DFT results

compound, method, remark, relative stability of substitutional Sb (energy above the lowest-energy Sb state there) [eV], excess energy of the Sb_Cu–V_Cu defect complex over the most favorable Sb state there [eV], energy of the Sb interstitial/interstitialcy relative to the lowest-energy Sb configuration there [eV]
Sb migration along the Σ5 (310)[001] symmetric tilt grain boundary in fcc Cu, RPBE, the same calculation in r2SCAN missed its lab check, 0.00, 0.23, 0.25